First-principles data

Calculations on interstitial Al in Ni2Al3 (space group P-3m1) (in an open site, not as a dumbbell, lowest such form found) with r2SCAN + dilute-defect thermodynamics with r2SCAN vibrations (remark: not checked against measurements) yield a log10 of the equilibrium defect concentration per lattice site at 400 °C in the stoichiometric crystal of -4.6, a log10 c_eq (per lattice site) at 400 °C, Al-rich by 0.2 at.% of -3.8 and a log10 c_eq (per lattice site) at 400 °C, Ni-rich by 0.2 at.% of -5.7. Calculations on Si on Y's site in YSi (space group Cmcm) (lowest such form found) with PBEsol + dilute-defect thermodynamics with r2SCAN vibrations (remark: not checked against measurements) yield a log10 of the equilibrium defect concentration per lattice site at 400 °C in the stoichiometric crystal of -17.6, a log10 c_eq (per lattice site) at 400 °C, Si-rich by 0.2 at.% of -3.1 and a log10 c_eq (per lattice site) at 400 °C, Y-rich by 0.2 at.% of -45.5. With PBEsol + dilute-defect thermodynamics with r2SCAN vibrations, we obtain for a copper vacancy in tetragonal copper dialuminide (space group I4/mcm) (remark: the same calculation in r2SCAN missed its lab check on diffusion in compounds) a log10 of the equilibrium defect concentration per lattice site at 400 °C in the stoichiometric crystal of -5.6, a log10 c_eq (per lattice site) at 400 °C, Al-rich by 0.2 at.% of -4.2 and a log10 c_eq (per lattice site) at 400 °C, Cu-rich by 0.2 at.% of -6.9. With r2SCAN + dilute-defect thermodynamics with r2SCAN vibrations, we obtain for antisite silicon on the zirconium sublattice in orthorhombic zirconium monosilicide (space group Cmcm) (remark: not checked against measurements) a log10 of the equilibrium defect concentration per lattice site at 400 °C in the stoichiometric crystal of -22.6, a log10 c_eq (per lattice site) at 400 °C, Si-rich by 0.2 at.% of -2.7 and a log10 c_eq (per lattice site) at 400 °C, Zr-rich by 0.2 at.% of -50.8. With RPBE + dilute-defect thermodynamics with r2SCAN vibrations, we obtain for a platinum interstitial in trigonal Al3Pt2 (space group P-3m1) (in an interstitial hole (non-split), lowest formation energy among the sites found) (remark: not checked against measurements) a log10 of the equilibrium defect concentration per lattice site at 400 °C in the stoichiometric crystal of -9.8, a log10 c_eq (per lattice site) at 400 °C, Al-rich by 0.2 at.% of -15.3 and a log10 c_eq (per lattice site) at 400 °C, Pt-rich by 0.2 at.% of -2.5. Calculations on an aluminum interstitial in cubic CaAl2 (space group Fd-3m) ((Al-Al)_Al split interstitial, lowest-energy form found) with PBEsol + dilute-defect thermodynamics with r2SCAN vibrations (remark: not checked against measurements) yield a log10 of the equilibrium defect concentration per lattice site at 400 °C in the stoichiometric crystal of -19.9, a log10 c_eq (per lattice site) at 400 °C, Al-rich by 0.2 at.% of -17.7 and a log10 c_eq (per lattice site) at 400 °C, Ca-rich by 0.2 at.% of -22.2. Calculations on a silicon vacancy in orthorhombic scandium monosilicide (space group Cmcm) with PBEsol + dilute-defect thermodynamics with r2SCAN vibrations (remark: the same calculation in r2SCAN missed its lab check on diffusion in compounds) yield a log10 of the equilibrium defect concentration per lattice site at 400 °C in the stoichiometric crystal of -16.3, a log10 c_eq (per lattice site) at 400 °C, Sc-rich by 0.2 at.% of -2.9 and a log10 c_eq (per lattice site) at 400 °C, Si-rich by 0.2 at.% of -23.8. With r2SCAN + dilute-defect thermodynamics with r2SCAN vibrations, we obtain for antisite cobalt on the silicon sublattice in cubic cobalt monosilicide (space group P2_13) (remark: not checked against measurements; the vibrations' electronic state is unsure) a log10 of the equilibrium defect concentration per lattice site at 400 °C in the stoichiometric crystal of -8.0, a log10 c_eq (per lattice site) at 400 °C, Co-rich by 0.2 at.% of -2.7 and a log10 c_eq (per lattice site) at 400 °C, Si-rich by 0.2 at.% of -18.5. Calculations on an aluminum vacancy in cubic scandium trialuminide (space group Pm-3m) with PBEsol + dilute-defect thermodynamics with r2SCAN vibrations (remark: the same calculation in r2SCAN missed its lab check on diffusion in compounds) yield a log10 of the equilibrium defect concentration per lattice site at 400 °C in the stoichiometric crystal of -9.5, a log10 c_eq (per lattice site) at 400 °C, Al-rich by 0.2 at.% of -11.8 and a log10 c_eq (per lattice site) at 400 °C, Sc-rich by 0.2 at.% of -7.4. Calculations on Pd vacancy in Pd2Al3 (space group P-3m1) with r2SCAN + dilute-defect thermodynamics with r2SCAN vibrations (remark: this method missed its lab check on diffusion in compounds) yield a log10 of the equilibrium defect concentration per lattice site at 400 °C in the stoichiometric crystal of -8.0, a log10 c_eq (per lattice site) at 400 °C, Al-rich by 0.2 at.% of -7.0 and a log10 c_eq (per lattice site) at 400 °C, Pd-rich by 0.2 at.% of -9.4. With PBEsol + dilute-defect thermodynamics with r2SCAN vibrations, we obtain for a tantalum interstitial in tetragonal ditantalum silicide (space group I4/mcm) (in an interstitial hole (non-split), lowest formation energy among the sites found) (remark: not checked against measurements) a log10 of the equilibrium defect concentration per lattice site at 400 °C in the stoichiometric crystal of -55.1, a log10 c_eq (per lattice site) at 400 °C, Si-rich by 0.2 at.% of -60.0 and a log10 c_eq (per lattice site) at 400 °C, Ta-rich by 0.2 at.% of -48.5. Calculations on W_Si–Si_i defect pair in tetragonal pentatungsten trisilicide (space group I4/mcm) (lowest-energy structure identified) with r2SCAN + dilute-defect thermodynamics with r2SCAN vibrations (remark: not checked against measurements) yield a log10 of the equilibrium defect concentration per lattice site at 400 °C in the stoichiometric crystal of -36.7, a log10 c_eq (per lattice site) at 400 °C, Si-rich by 0.2 at.% of -39.0 and a log10 c_eq (per lattice site) at 400 °C, W-rich by 0.2 at.% of -35.8. With r2SCAN + dilute-defect thermodynamics with r2SCAN vibrations, we obtain for Lu on Al's site in Al3Lu (space group Pm-3m) (remark: not checked against measurements) a log10 of the equilibrium defect concentration per lattice site at 400 °C in the stoichiometric crystal of -14.7, a log10 c_eq (per lattice site) at 400 °C, Al-rich by 0.2 at.% of -24.2 and a log10 c_eq (per lattice site) at 400 °C, Lu-rich by 0.2 at.% of -2.7. With PBEsol + dilute-defect thermodynamics with r2SCAN vibrations, we obtain for an aluminum vacancy in cubic nickel monoaluminide (space group Pm-3m) (remark: the same calculation in r2SCAN missed its lab check on diffusion in compounds) a log10 of the equilibrium defect concentration per lattice site at 400 °C in the stoichiometric crystal of -14.3, a log10 c_eq (per lattice site) at 400 °C, Al-rich by 0.2 at.% of -17.2 and a log10 c_eq (per lattice site) at 400 °C, Ni-rich by 0.2 at.% of -12.8. Calculations on Nb vacancy in Al3Nb (space group I4/mmm) (D022 structure) with r2SCAN + dilute-defect thermodynamics with r2SCAN vibrations (remark: this method missed its lab check on diffusion in compounds) yield a log10 of the equilibrium defect concentration per lattice site at 400 °C in the stoichiometric crystal of -13.4, a log10 c_eq (per lattice site) at 400 °C, Al-rich by 0.2 at.% of -2.6 and a log10 c_eq (per lattice site) at 400 °C, Nb-rich by 0.2 at.% of -21.5. Calculations on antisite platinum on the aluminum sublattice in cubic platinum dialuminide (space group Fm-3m) with RPBE + dilute-defect thermodynamics with r2SCAN vibrations (remark: not checked against measurements) yield a log10 of the equilibrium defect concentration per lattice site at 400 °C in the stoichiometric crystal of -17.8, a log10 c_eq (per lattice site) at 400 °C, Al-rich by 0.2 at.% of -24.5 and a log10 c_eq (per lattice site) at 400 °C, Pt-rich by 0.2 at.% of -13.8.